compound, symmetry, method, electron effective mass at 10° from the c axis [m_0]
InNpCl5, C2/c, r2SCAN+rVV10, 15